r2SCAN+rVV10 gives CaPtO3 (011)/AgGaSe2 (101) a W_sep of 1.57 J m-2, a minimum atom–atom distance between film and substrate of 1.86 angstrom and a dipole-induced potential shift at the interface of -0.17 eV.
r2SCAN+rVV10 with HSE06 band edges gives a MoB2 (10-14) contact on Ba3P4 (010) (remark: this method failed a lab check: a barrier's change between two metals on one substrate) a ΦBn of 0.26 eV and a ΦBp of 0.81 eV.
HSE06 with r2SCAN's spin-orbit shift predicts that a bilayer with WSeS on top of Mo0.75W0.25Te2 has a computed energy gap of Mo0.75W0.25Te2 of 1.328 eV and a computed energy gap of WSeS of 1.904 eV.
r2SCAN+rVV10 gives SnO (001)/Sr2Ge (001) a W_sep of 0.50 J m-2, a minimum atom–atom distance between film and substrate of 3.34 angstrom and a dipole-induced potential shift at the interface of 1.29 eV.
r2SCAN+rVV10 with HSE06 band edges predicts that a Nb (110) contact on MoSe2 (0001) (remark: this method failed a lab check: a barrier's change between two metals on one substrate) has a ΦBn of 0.58 eV and a ΦBp of 0.83 eV.
r2SCAN predicts that HfO2 covered by Au3Mo (remark: a learned potential made the glass) has a metal work function after separation from the dielectric of 4.784 eV and a work per unit area to separate the interface without relaxation of 0.847 J m-2.
r2SCAN+rVV10 gives Mg (0001)/CoSi (111) a W_sep of 2.55 J m-2, a minimum atom–atom distance between film and substrate of 2.52 angstrom and a ΔΦ (Mg relative to CoSi) of -1.24 eV.
r2SCAN+rVV10 with HSE06 band edges predicts that P-3m1 Rb2PtC2(10-10) on P21/m ZrS3(001) has a band offset VBM(Rb2PtC2) − VBM(ZrS3) of 2.09 eV and a band offset CBM(Rb2PtC2) − CBM(ZrS3) of 1.61 eV.
r2SCAN+rVV10 with HSE06 band edges predicts that a NbP (001) contact on BaTe3 (100) (remark: this method failed a lab check: a barrier's change between two metals on one substrate) has a ΦBn of 1.02 eV and a ΦBp of 0.36 eV.
r2SCAN+rVV10 predicts that P-3m1 AgScSe2(0001) on Cmcm Ta3N5(001) has a W_sep of 1.35 J m-2, a minimum atom–atom distance between film and substrate of 2.18 angstrom and a dipole-induced potential shift at the interface of -0.32 eV.
r2SCAN gives ZrO2 covered by crystalline Ir3Ru, with 4.5 O/nm² at the interface (remark: a learned potential made the glass; this method failed its lab check) an effective metal work function of 5.458 eV.
r2SCAN with HSE06's opening gives SiO2(amorphous)/HfO2(largely crystalline) with a layer of 75% U–25% B mixed oxide (remark: a learned potential made the glass) a computed slab energy gap (Ec − Ev) of 2.685 eV.
r2SCAN+rVV10 predicts that SnO2 (110)/Si (110) has a W_sep of 2.57 J m-2, a minimum atom–atom distance between film and substrate of 1.69 angstrom and a dipole-induced potential shift at the interface of 0.86 eV.
r2SCAN+rVV10 with HSE06 band edges gives a V3Si (100) contact on Cs2TeCl6 (100) (remark: this method failed a lab check: a barrier's change between two metals on one substrate) a ΦBn of 1.45 eV and a ΦBp of 1.74 eV.
r2SCAN+rVV10 gives the TaCo2Te2 bilayer a normal stiffness per unit area of 54.5 GPa/nm, an interlayer shear force constant per unit area of 13.7 GPa/nm and an interlayer gap between outermost atomic planes of 3.543 angstrom.
r2SCAN+rVV10 with HSE06 band edges gives P63/mmc MoS2(0001) on P31c Ge3N4(10-10) a band offset VBM(MoS2) − VBM(Ge3N4) of 0.01 eV and a band offset CBM(MoS2) − CBM(Ge3N4) of -2.37 eV.